amorphous HfO2 film surface with an areal OH density of 6.7/nm², H2O adsorbed on a full inhibitor layer of chlorotrimethylsilane (bound by SiMe3Cl + H* → SiC3H9* + HCl; 2.5 per nm²), lateral cell area: 1.19 nm²
functional: HSE06-D3(BJ)//r²SCAN+rVV10
remark: r2SCAN+rVV10 missed its lab check on layers' densities and losses; one patch of a glass that a learned potential made
molecular adsorption energy, E(surface + molecule) − E(surface) − E(molecule): -0.88 eV

IGZO [P2/m], complex of In-site Sn and Zn-site Mg, Ga and Zn ordered in rows, charge +1, on the In site with 6 O at 2.17 to 2.23 Å, atom: Mg with 5 O at 1.96 to 2.19 Å, part of the defect
functional: r²SCAN ΔSCF
remark: such values missed their lab check, which had only other elements; the frozen core may make Mg's shifts 10 to 20% too large
Mg 2p core-level binding energy shift relative to substitutional Mg on the Zn site in charge state 0: 0.32 eV
initial-state contribution to the Mg 2p core-level shift relative to substitutional Mg on the Zn site in charge state 0: 0.31 eV
final-state screening term in ΔEB(Mg 2p) relative to Mg_Zn(q = 0): 0.01 eV

Σ27 (552)[1-10] symmetric tilt grain boundary in fcc Al
functional: r2SCAN meta-GGA
remark: not checked against measurements
work of separation relative to the crystal's relaxed free surfaces: 1.52 J m⁻²
bulk cleavage energy on the grain boundary planes: 2.16 J m⁻²

H/Si0.5Ge0.5(100)-(2×1) with two H per dimer, one on each atom, C atom (in C3H7O2; bonded to 2 H and 2 C) of reacted EtCOOH (turned into C3H7O2 (with H from the slab, on Si)), coverage 0.82 × 10¹⁴ cm⁻²
functional: PBEsol ΔSCF on r²SCAN+rVV10 geometries
remark: not checked against measurements; one random arrangement of the alloy; other products may be lower
core-level C 1s binding-energy shift (relative to C bonded to 2 H and 2 C in gaseous EtCOOH): -1.56 eV

m-zirconia, complex of the O vacancy and O-site N, most stable geometry for each charge state
functional: DD-r²SCAN
remark: not checked against measurements
lowest principal value of the elastic dipole tensor for q = +1, EF = E_VBM (positive = expansive): -3.0 eV
P2 (principal elastic dipole components ordered P1 ≤ P2 ≤ P3, positive = expansive), q = +1, EF = E_VBM: 2.6 eV
maximum eigenvalue of the elastic dipole tensor Pij for q = +1 and EF = E_VBM (positive = expansive): 3.2 eV

pristine β-Si3N4(0001), etch step CH3Cl(g) → CH3 (on 1 N) + Cl (on 1 Si) (CH3Cl breaking its C-Cl bond), lateral cell area of 1.50 nm²
functional: r²SCAN+rVV10
remark: the surface is metastable, as it has a lower form
Bader charge of the reacting Si atom at the transition state: 3.14 e
Bader charge of the reacting N atom at the transition state: -2.30 e
Bader charge of the reacting C atom at the transition state: 0.06 e
Bader charge of the reacting Cl atom at the transition state: -0.58 e

bare Ru(0001), reaction SiH2(NEt2)2 → SiH(NEt2)2* + H* (SiH2(NEt2)2 = bis(diethylamino)silane) at a full inhibitor layer of aniline (bound by aniline → C6H6N* + ½ H2; 1.9 per nm²), 1.57 nm² cell
functional: r²SCAN+rVV10
remark: not checked against measurements
transition-state level, with the zero of energy at the separated reactants: -2.39 eV
activation barrier relative to the adsorbed state: 0.04 eV
final-state energy with products adsorbed, relative to reactants at infinite separation: -2.46 eV

third intermediate in the aqueous cleavage of the Si-Si bond of SiH2(SiH3)-SiH3 (a cluster model of silicon) by F⁻, 1 further explicit water, etchant at 1 mol/L, associative path; at this point: with the bond broken and a new group on the center
functional: B3LYP-D4/C-PCM
Si–Si_LG distance (LG: leaving group): 4.651 Å